r2SCAN on HSE06 geometries predicts that a vacancy of Si next to a vacancy of Si in diamond cubic Si in Fd-3m (charge +1, spin 1/2, about C2h symmetry, nucleus: Si with 3 Si at 2.36 to 2.44 Å, 3.7 Å from the atom with the most spin, mean of 4 alike) (remark: the ground state is unsure; not the lowest state that a search found; the isotropic part lacks core polarization) has an A_iso(²⁹Si) of -32.5 MHz and a ²⁹Si dipolar hyperfine coupling T (A∥ = a_iso + 2T) of 1.50 MHz.
HSE06 hybrid DFT gives a complex of C at the O position and Sn at the Si position in quartz (SiO2) in P3221 (charge -1, spin 1/2, about C1 symmetry, nucleus: Si with 3 O at 1.62 to 1.65 Å and 1 C at 1.78 Å, 1.78 Å from the atom with the most spin) (remark: the isotropic part lacks core polarization) an A_iso(²⁹Si) of 41.3 MHz and a ²⁹Si dipolar hyperfine coupling T (A∥ = a_iso + 2T) of -2.69 MHz.
PBEsol on HSE06 geometries gives a complex of N at the C position and interstitial O in 4H-SiC (4H polytype, charge 0, spin 1/2, on the quasi-cubic site of C, about Cs symmetry, nucleus: Si with 1 N at 1.81 Å and 3 C at 1.87 Å, 2.73 Å from the atom with the most spin) (remark: this charge is never the stable one; rough, as it's sensitive to the k-mesh; the isotropic part lacks core polarization) an A_iso(²⁹Si) of -13.2 MHz and a ²⁹Si dipolar hyperfine coupling T (A∥ = a_iso + 2T) of -3.01 MHz.
r2SCAN on HSE06 geometries predicts that interstitial Ta in β-Si3N4 in P63/m (charge -2, spin 1/2, about C1 symmetry, nucleus: Si with 4 N at 1.83 to 1.93 Å, 2.85 Å from the atom with the most spin) (remark: a lower, rearranged state exists; the isotropic part lacks core polarization) has an A_iso(²⁹Si) of 31.4 MHz and a ²⁹Si dipolar hyperfine coupling T (A∥ = a_iso + 2T) of 1.23 MHz.